AlCdSbTe (space group Pmm2, #25) by r2SCAN meta-GGA -> theoretical density 5.03 g/cm³, formation energy with respect to competing phases 15 meV per atom, cohesive energy per atom 2.77 eV atom⁻¹